Calculated properties

Rb2KLuF6 [No. 14]; r2SCAN; static dielectric constant κ 7.4
B1 potassium fluoride; r2SCAN; static dielectric constant κ 5.4; vs experimental value: static permittivity 5.5 (NaCl type, infrared reflectivity oscillator fit)
KIBrCl [No. 12]; r2SCAN+rVV10; static dielectric constant κ 9.6
NaYSe2 [No. 166]; r2SCAN+rVV10; static dielectric constant κ 12.4
wurtzite zinc sulphide [No. 186]; r2SCAN; static dielectric constant κ 8.4; vs experimental value: ZnS (cubic, F-43m): static permittivity 8.37 (single crystal, 298 K)
Pb2HgO2F2 [No. 12]; r2SCAN+rVV10; static dielectric constant κ 27.0
NaZnP [No. 129]; r2SCAN; static dielectric constant κ 15.8
NaAlSeS [No. 9]; r2SCAN+rVV10; static dielectric constant κ 7.6
ZrIrBi [No. 216]; r2SCAN; static dielectric constant κ 24.6
Mg(SCN)2 (magnesium thiocyanate) [No. 14]; r2SCAN; static dielectric constant κ 6.3
LaHI2 [P63/mmc]; r2SCAN+D4; static dielectric constant κ 7.4
TaCO4 [No. 65]; r2SCAN+D4; static dielectric constant κ 19.3
WO3 [R3c]; r2SCAN+U; static dielectric constant κ 40.2; vs experimental value: WO3 (P21/c): static permittivity 300
Cs2Mo3O9(TeO3) [No. 173]; r2SCAN; static dielectric constant κ 13.2
MgCN2 (magnesium cyanamide) [No. 166]; r2SCAN+rVV10; static dielectric constant κ 7.9
orthorhombic Ho2TiO5; r2SCAN; static dielectric constant κ 14.5